First-principles data

Calculations on PuYO5 (C2/c) with r²SCAN+U yield an enthalpy of formation of -2.87 eV atom⁻¹.